First-principles data

r²SCAN + Boltzmann transport with electron-phonon scattering run on body-centered cubic Sr finished: phonon contribution to the electrical resistivity at 295 K = 22.0 μΩ·cm, λ_mfp at 295 K, from ρλ/ρe-ph = 11.6 nm
r²SCAN+rVV10 run on ZnEt2 adsorbed on bare TiN(100), undissociated, 0.56 molecules/nm² (remark: this method missed its lab check) finished: adsorption energy, defined as E(adsorbate/surface) − E(surface) − E(free adsorbate) = -1.28 eV